With PET-MAD, in a cluster expansion on structures that the potential relaxed and DFT didn't, we obtain for B2 IrSc (pair: Ir Sc) a share of antisites at 1000 K by a learned potential's cluster expansion of 0.0 %. With PET-MAD, in a cluster expansion on structures that the potential relaxed and DFT didn't, we obtain for AlIr2Mg [Fm-3m, #225] (pair: Al Mg) a share of antisites at 1000 K by a learned potential's cluster expansion of 50 % and an ordering energy by a learned potential's cluster expansion of 1 meV per atom.